{"formula": "BCl₂/W(110)", "xc": "rev-vdW-DF2", "remark": "some starts fell apart, so it may be short-lived", "nearest surface W distance from adsorbate Cl [Å]": 2.59, "nearest surface W distance from adsorbate B [Å]": 2.21, "d_max(Cl-B) within the adsorbate [Å]": 1.94}